First-principles data

At the DFT (LDA) level, trigonal PdAu$_{2}$Cu in #156 (at a pressure of 8 GPa) (remark: doubtful) shows a mean Fermi velocity of 7.914 10⁵ m/s.